Computed values

1. Ba3OS3SeSi (R3m): HSE06 (remark: doubtful: it includes the strain energy of another functional's geometry) mixing energy relative to Ba3SiS4O and Ba3SiSe4O in the R3m structure -7.295 meV per atom